First-principles data

At the PBE0-D3(BJ) on r2SCAN+rVV10 geometries level, one H2 molecule in non-crystalline Hf2Si2O5N2 (at one cell's bottleneck, in a ring of 3 Hf, 2 Si, 1 N and 4 O atoms, centred 1.57 Å from the nearest atom of the undisturbed glass, closest contact H to O 1.69 Å) (remark: not checked against measurements; a learned potential made the glass; bonds of the glass change) shows an Ea for permeation (highest transition state on the easiest route through the glass vs. the free gas) of 1.60 eV and an Ea for diffusion (highest transition state on the easiest route through the glass vs. the most stable site) of 1.92 eV.